crystal, space group, case, functional, result
HfV2Ga4, I4/mmm, -, r2SCAN meta-GGA, EFG Vzz (Hf) 17.1 ×10²¹ V/m²; Hf quadrupolar asymmetry parameter ηQ 0.00; unsigned quadrupole coupling constant (QCC) of Hf 1391 MHz; highest zero-field quadrupole resonance frequency of the Hf nuclei 298 MHz; EFG Vzz (V) -4.32 ×10²¹ V/m²; V quadrupolar asymmetry parameter ηQ 0.00
ScIr5, Cmmm, -, r2SCAN meta-GGA, elastic tensor component C44 197 GPa; elastic tensor component C55 205 GPa; elastic tensor component C66 193 GPa
Hf2Pd2GaBi, I-42d, -, r2SCAN meta-GGA, compression modulus 127 GPa
CuSnSb2, I-42d, -, r2SCAN+rVV10, occupied Sb 5s band center relative to the Fermi level -9.24 eV; Sb 5p electron count per atom (filled states) 3.5; occupied Sb 5p band center relative to the Fermi level -2.65 eV
Li4MnRhO6, C2, -, r2SCAN+U, magnetic moment per atom 0.00 Bohr magnetons per atom
K2SrI2Br2, C2/m, -, r2SCAN+rVV10, heat of formation -1.98 eV atom⁻¹
Y2In3UTe6, C2/m, -, HSE06 hybrid DFT, calculated electronic band gap 0.38 eV
Ni5SnGe, P4/mmm, 119Sn Mössbauer spectrum, r2SCAN meta-GGA, isomeric shift of Sn referred to CaSnO3 or SnO2 1.31 mm/s; Sn quadrupole splitting 0.27 mm/s; EFG Vzz (Sn) -3.28 ×10²¹ V/m²; Sn quadrupolar asymmetry parameter ηQ 0.00